La4S2TeSeH4 (C2/m) / DSH+SOC / calculated VBM–CBM gap 2.87 eV